{"compound": "gamma AlTi", "system": "dilute Te impurity", "method": "r2SCAN", "remark": "it replaces Al; with a chemical potential of -0.74 eV for the replaced atom", "solution enthalpy referenced to the pure solute element [eV]": -0.17}
{"compound": "alpha-BMo", "system": "dilute point defect Hf_{Mo}", "method": "r2SCAN", "remark": "with a chemical potential of -0.75 eV for the replaced atom", "solution enthalpy referenced to the pure solute element [eV]": -1.51}
{"compound": "anti-rutile NTi2", "system": "dilute Sn impurity", "method": "r2SCAN", "remark": "it replaces Ti; with a chemical potential of -0.37 eV for the replaced atom", "solution enthalpy referenced to the pure solute element [eV]": 3.76}
{"compound": "monoclinic As3Ba", "space_group": "C2/m", "system": "dilute Cu impurity", "method": "r2SCAN+rVV10", "remark": "it replaces As; with a chemical potential of -0.2 eV for the replaced atom", "solution enthalpy referenced to the pure solute element [eV]": 0.84}